Calculated properties

Calculations on the aqueous cleavage of the Si-O bond of Si(OH)3-OSi(OH)3 (a cluster model of SiO2) by water (helped by NH4⁺) (3 further explicit waters, etchant at 1 mol/L, associative path) with ωB97M-V/SMD//B3LYP-D4 (remark: this method missed its lab check) yield a gas-phase electronic part of the Gibbs energy barrier at 25 °C of -40.8 kJ/mol, a continuum solvation part of the Gibbs energy barrier at 25 °C of 48.3 kJ/mol, a zero-point part of the Gibbs energy barrier at 25 °C of 10.5 kJ/mol, a thermal enthalpy part of the Gibbs energy barrier at 25 °C of -9.0 kJ/mol and an entropic (-TΔS) part of the Gibbs energy barrier at 25 °C of 74.8 kJ/mol.
Calculations on the aqueous cleavage of the Si-N bond of Si(NH2)3-NHSiF3 (a cluster model of silicon nitride) by HF (3 further explicit waters, etchant at 1 mol/L, associative path) with ωB97M-V/SMD//B3LYP-D4 (remark: this method missed its lab check; probably overstates the barrier, as another protonated group would leave first; ωB97M-V's Si-N barriers are far below those from measured etch rates) yield a gas-phase electronic part of the Gibbs energy barrier at 25 °C of 54.3 kJ/mol, a continuum solvation part of the Gibbs energy barrier at 25 °C of 25.4 kJ/mol, a zero-point part of the Gibbs energy barrier at 25 °C of 1.1 kJ/mol, a thermal enthalpy part of the Gibbs energy barrier at 25 °C of -4.6 kJ/mol and an entropic (-TΔS) part of the Gibbs energy barrier at 25 °C of 10.7 kJ/mol.
Calculations on the aqueous cleavage of the Si-C bond of Si(OH)3-CH2OH (a cluster model of a low-k film, as made or after a plasma) by HF2⁻ (3 further explicit waters, etchant at 1 mol/L, associative path) with ωB97M-V/SMD//B3LYP-D4 (remark: this method missed its lab check; B3LYP-D4 and ωB97M-V disagree, so the saddle may be misplaced) yield a gas-phase electronic part of the Gibbs energy barrier at 25 °C of 11.1 kJ/mol, a continuum solvation part of the Gibbs energy barrier at 25 °C of 68.5 kJ/mol, a zero-point part of the Gibbs energy barrier at 25 °C of 4.8 kJ/mol, a thermal enthalpy part of the Gibbs energy barrier at 25 °C of 1.2 kJ/mol and an entropic (-TΔS) part of the Gibbs energy barrier at 25 °C of 48.3 kJ/mol.
Calculations on rupture of the silicon–carbon bond of the low-k organosilicate model compound Si(OSiH3)2(OH)-CH3 by HF in an aqueous medium (3 further explicit waters, etchant at 1 mol/L, associative path) with ωB97M-V/SMD//B3LYP-D4 (remark: this method missed its lab check) yield a gas-phase electronic part of the Gibbs energy barrier at 25 °C of 104.5 kJ/mol, a continuum solvation part of the Gibbs energy barrier at 25 °C of 0.0 kJ/mol, a zero-point part of the Gibbs energy barrier at 25 °C of 7.1 kJ/mol, a thermal enthalpy part of the Gibbs energy barrier at 25 °C of -4.4 kJ/mol and an entropic (-TΔS) part of the Gibbs energy barrier at 25 °C of 64.6 kJ/mol.
With ωB97M-V/SMD//B3LYP-D4, we obtain for aqueous In-As scission with OH⁻ as the etching species (In(OH)2(H2O)-AsH2 cluster for InAs) (3 further explicit waters, etchant at 1 mol/L, hydrolysis) (remark: this method missed its lab check; the metal has fewer neighbors than in many solids, so may react far more easily than its film; the metal may hold too few waters; ωB97M-V's barriers on metals are below measured ones) a gas-phase electronic part of the Gibbs energy barrier at 25 °C of 102.3 kJ/mol, a continuum solvation part of the Gibbs energy barrier at 25 °C of 20.2 kJ/mol, a zero-point part of the Gibbs energy barrier at 25 °C of -14.4 kJ/mol, a thermal enthalpy part of the Gibbs energy barrier at 25 °C of -1.5 kJ/mol and an entropic (-TΔS) part of the Gibbs energy barrier at 25 °C of 3.9 kJ/mol.
With ωB97M-V/SMD//B3LYP-D4, we obtain for the acidic hydrolysis of SiCl(OH)2-Cl with H3O⁺ in aqueous solution (Si–Cl bond scission) (3 further explicit waters, etchant at 1 mol/L, associative path) (remark: this method missed its lab check; probably too high, as the hydronium must stay beside the bond) a gas-phase electronic part of the Gibbs energy barrier at 25 °C of 14.9 kJ/mol, a continuum solvation part of the Gibbs energy barrier at 25 °C of -20.0 kJ/mol, a zero-point part of the Gibbs energy barrier at 25 °C of 14.6 kJ/mol, a thermal enthalpy part of the Gibbs energy barrier at 25 °C of -3.8 kJ/mol and an entropic (-TΔS) part of the Gibbs energy barrier at 25 °C of 60.7 kJ/mol.
Calculations on neutral Sn–O bond hydrolysis in Sn(OH)3–OSn(OH)3 (SnO2 cluster model) in water (4 further explicit waters, in pure water, hydrolysis) with ωB97M-V/SMD//B3LYP-D4 (remark: this method missed its lab check; the metal has fewer neighbors than in many solids, so may react far more easily than its film; the metal may hold too few waters; ωB97M-V's barriers on metals are below measured ones; forms with a further bridge, which can be much lower, were left out) yield a gas-phase electronic part of the Gibbs energy barrier at 25 °C of 11.4 kJ/mol, a continuum solvation part of the Gibbs energy barrier at 25 °C of 31.3 kJ/mol, a zero-point part of the Gibbs energy barrier at 25 °C of -0.2 kJ/mol, a thermal enthalpy part of the Gibbs energy barrier at 25 °C of -2.0 kJ/mol and an entropic (-TΔS) part of the Gibbs energy barrier at 25 °C of 3.3 kJ/mol.
With ωB97M-V/SMD//B3LYP-D4, we obtain for the wet-etch reaction in which aqueous OH⁻ cleaves the Si-N bond of SiH3-NHSiH3 (a molecular model of polysilazane or H-rich nitride) (3 further explicit waters, etchant at 1 mol/L, associative path) (remark: this method missed its lab check; ωB97M-V's Si-N barriers are far below those from measured etch rates) a gas-phase electronic part of the Gibbs energy barrier at 25 °C of -81.2 kJ/mol, a continuum solvation part of the Gibbs energy barrier at 25 °C of 60.5 kJ/mol, a zero-point part of the Gibbs energy barrier at 25 °C of 10.6 kJ/mol, a thermal enthalpy part of the Gibbs energy barrier at 25 °C of -3.0 kJ/mol and an entropic (-TΔS) part of the Gibbs energy barrier at 25 °C of 56.0 kJ/mol.